Calculated properties

La2Pd4GaAl [P-3m1, trigonal] | r2SCAN meta-GGA | nearest neighbours (Pd–Al) 2.63 Å | nearest neighbours (Pd–Ga) 2.63 Å | nearest neighbours (La–Pd) 3.07 Å
Ni5B2 [C2/c] | r2SCAN meta-GGA | permittivity at 633 nm (ε1) -7.1 | permittivity at 633 nm (ε2) 17
Ca2Ir2Sn [Immm, orthorhombic] | r2SCAN meta-GGA (remark: metallic, and in good metals electrons carry most of the heat) | bulk over shear modulus 2.29 | longitudinal sound speed 4.15 km/s | transverse sound speed 2.18 km/s | mean sound speed 2.44 km/s | Debye temperature 258 K | minimum lattice thermal conductivity 0.60 W/(m K)
Sr2AuSb2 [C2/m, monoclinic] | r2SCAN+rVV10 | sunlight absorbed by an opaque piece 59 % | daylight through a 10 nm film 27 % | width of hyperbolic range 0.00 eV | mean interband ε2 from 800 to 2500 nm 6.3